Task: estimate the r2SCAN result for O$_9$Pb$_3$Sn$_2$Zr (Pmm2, orthorhombic).
Answer: longest distance from O to its first shell of neighbours 2.198 Å

Task: estimate the LDA result for HMnO$_2$ (P2$_1$/c, monoclinic) (+1.5% [100] uniaxial strain).
Answer: longest distance from O to its first shell of neighbours 1.247 Å and mean transverse strain -0.473 %

Q: What does PBEsol give for O$_4$ScTa (Cmc2$_1$, orthorhombic)?
A: The longest distance from O to its first shell of neighbours is 2.194 Å.

Q: What does PBEsol give for O$_9$TeW$_2$ (Cmmm, orthorhombic) (-2.4% [001] uniaxial strain)?
A: The longest distance from O to its first shell of neighbours is 1.914 Å and the mean transverse strain is 0.134 %.

Task: estimate the PBEsol result for FeNiO$_2$ (C2/m, monoclinic) (-1% [010] uniaxial strain).
Answer: longest distance from O to its first shell of neighbours 2.108 Å and mean transverse strain 0.328 %

Q: What does PBEsol give for BaCaTi2O6 (Imm2) (+1% biaxial strain in the (100) plane)?
A: The longest distance from O to its first shell of neighbours is 1.997 Å and the strain normal to the (100) plane is -0.445 %.

Q: What does PBE give for Mg$_4$O$_7$Zn$_3$ (Imm2, orthorhombic) (biaxial ε$_∥$ = +1%, (010) plane)?
A: The longest distance from O to its first shell of neighbours is 2.206 Å and the strain normal to the (010) plane is -0.883 %.

Task: estimate the PBE result for monoclinic CsHO$_4$S (biaxial ε$_∥$ = -0.5%, (100) plane).
Answer: longest distance from O to its first shell of neighbours 1.549 Å and strain normal to the (100) plane 0.481 %

Q: What does PBE give for Li2PdO2 (Immm) (+2% biaxial strain in the (100) plane)?
A: The longest distance from O to its first shell of neighbours is 2.066 Å and the strain normal to the (100) plane is -0.989 %.

Task: estimate the PBE result for GaNbO$_4$ (Cmmm, orthorhombic) (biaxial ε$_∥$ = +1.5%, (001) plane).
Answer: longest distance from O to its first shell of neighbours 2.144 Å and strain normal to the (001) plane -0.706 %

Q: What does PBE give for O$_8$Ti$_3$Zr (P2/m, monoclinic) (biaxial ε$_∥$ = +1.5%, (100) plane)?
A: The longest distance from O to its first shell of neighbours is 2.144 Å and the strain normal to the (100) plane is -1.812 %.

Task: estimate the PBEsol result for CoMgO$_2$ (Pmn2$_1$, orthorhombic) (biaxial ε$_∥$ = +1%, (010) plane).
Answer: longest distance from O to its first shell of neighbours 1.979 Å and strain normal to the (010) plane -1.155 %

Q: What does LDA give for GeHfO$_4$ (Cmmm, orthorhombic)?
A: The longest distance from O to its first shell of neighbours is 2.072 Å.

Task: estimate the PBE result for Cs2Na2Sb2O5 (Cm) (-1% biaxial strain in the (010) plane).
Answer: longest distance from O to its first shell of neighbours 2.099 Å and strain normal to the (010) plane 0.317 %

Task: estimate the PBEsol result for monoclinic O$_3$W (P2$_1$/c, monoclinic) (remark: doubtful: the result may have an error that comes from the set-up or the analysis).
Answer: longest distance from O to its first shell of neighbours 2.025 Å

Q: What does PBEsol give for HfO$_8$Zr$_3$ (Pmm2, orthorhombic)?
A: The longest distance from O to its first shell of neighbours is 2.594 Å.

Q: What does PBEsol give for AsBi$_4$IO$_4$ (C2/m, monoclinic) (+2.25% [100] uniaxial strain)?
A: The longest distance from O to its first shell of neighbours is 2.399 Å and the mean transverse strain is -0.485 %.

Task: estimate the PBE result for Al$_2$Ga$_2$GeO$_8$ (C2/m, monoclinic) (-1.2% [001] uniaxial strain).
Answer: longest distance from O to its first shell of neighbours 1.960 Å and mean transverse strain 0.348 %

Q: What does PBEsol give for clinoenstatite (MgSiO3) (P21/c) (+2.4% uniaxial strain along [100])?
A: The longest distance from O to its first shell of neighbours is 1.694 Å and the mean transverse strain is -0.740 %.

Q: What does PBEsol give for AlO$_3$Sc (C2/m, monoclinic) (-0.75% [100] uniaxial strain)?
A: The longest distance from O to its first shell of neighbours is 1.795 Å and the mean transverse strain is 0.190 %.

Task: estimate the PBEsol result for IrMoO$_5$ (Amm2, orthorhombic) (biaxial ε$_∥$ = -0.8%, (001) plane).
Answer: longest distance from O to its first shell of neighbours 2.063 Å and strain normal to the (001) plane 0.357 %

Q: What does PBE give for O$_4$TiZr (P2$_1$/m, monoclinic) (biaxial ε$_∥$ = -1.5%, (100) plane)?
A: The longest distance from O to its first shell of neighbours is 2.189 Å and the strain normal to the (100) plane is 0.840 %.

Q: What does r2SCAN give for O$_5$TaV (Cmmm, orthorhombic) (at a pressure of 1.5 GPa)?
A: The longest distance from O to its first shell of neighbours is 1.921 Å and the change in volume is -1.032 %.

Task: estimate the PBE result for O$_3$ScY (Pnma, orthorhombic) (biaxial ε$_∥$ = +3%, (001) plane).
Answer: longest distance from O to its first shell of neighbours 2.521 Å and strain normal to the (001) plane -2.330 %

Task: estimate the PBE result for a nanosheet of MoO$_6$W (remark: doubtful).
Answer: longest distance from O to its first shell of neighbours 2.072 Å

Q: What does r2SCAN give for CLi$_4$O$_6$Ti (C2, monoclinic) (biaxial ε$_∥$ = -3%, (001) plane)?
A: The longest distance from O to its first shell of neighbours is 1.923 Å and the strain normal to the (001) plane is 4.696 %.

Q: What does PBEsol give for Si2N2O (Cmc21) (+1% biaxial strain in the (100) plane)?
A: The longest distance from O to its first shell of neighbours is 1.632 Å and the strain normal to the (100) plane is -0.436 %.

Task: estimate the r2SCAN result for orthorhombic Ti₂NbHfO₈ (Pmmm) ((001) biaxial strain, ε = -1%).
Answer: longest distance from O to its first shell of neighbours 2.052 Å and strain normal to the (001) plane 0.467 %

Q: What does PBEsol give for Nb$_2$O$_5$ (Cmmm, orthorhombic)?
A: The longest distance from O to its first shell of neighbours is 2.212 Å.

Task: estimate the LDA result for Mg$_7$O$_8$Zn (Cmmm, orthorhombic) (-0.75% [100] uniaxial strain).
Answer: longest distance from O to its first shell of neighbours 2.106 Å and mean transverse strain 0.153 %

Task: estimate the PBEsol result for GeO$_8$Si$_2$Sn (C2, monoclinic) (+1.2% [010] uniaxial strain).
Answer: longest distance from O to its first shell of neighbours 1.745 Å and mean transverse strain -0.168 %

Task: estimate the PBE result for HfSnO4 (Cmmm) (+1% biaxial strain in the (001) plane).
Answer: longest distance from O to its first shell of neighbours 2.122 Å and strain normal to the (001) plane -0.599 %